a single Fe adatom on bare AlN(10-10) by transition-state theory on HSE06//r²SCAN+rVV10 with r²SCAN+rVV10's prefactor (remark: the same calculation in r2SCAN+rVV10 missed its lab check on barriers) -> adatom hop rate per path along the second-easiest diffusion direction at 25 °C 3.6e-12 s⁻¹, adatom hop rate per path along the second-easiest diffusion direction at 100 °C 2.6e-07 s⁻¹, adatom hop rate per path along the second-easiest diffusion direction at 250 °C 0.095 s⁻¹, adatom hop rate per path along the second-easiest diffusion direction at 400 °C 110 s⁻¹
single Al atom adsorbed on Cu(110) at a biaxial strain of −3% by transition-state theory on RPBE with r²SCAN+rVV10's prefactor (remark: not checked against measurements; the adatom is metastable, as it's lower once it enters or rearranges the surface) -> adatom hop rate per path along the second-easiest diffusion direction at 25 °C 6.5e-06 s⁻¹, adatom hop rate per path along the second-easiest diffusion direction at 100 °C 0.027 s⁻¹, adatom hop rate per path along the second-easiest diffusion direction at 250 °C 380 s⁻¹, adatom hop rate per path along the second-easiest diffusion direction at 400 °C 74000 s⁻¹